Computed values

We ran r²SCAN+rVV10 on a full inhibitor layer of butyl(dimethylamino)dimethylsilane (bound by SiMe2(nBu)(NMe2) → SiC8H20N* + ½ H2) on pristine TiN(100) (1.78 nm² supercell, coverage of 1.7 molecules/nm²) (remark: this layer may not form) and found that its largest gap diameter with the least tightly bound molecule missing is 6.0 angstrom, its van der Waals footprint of the molecules as a fraction of the surface area is 0.88, its maximum pinhole diameter is 2.2 angstrom and its mean h_top of the molecules, measured from the surface is 6.1 angstrom.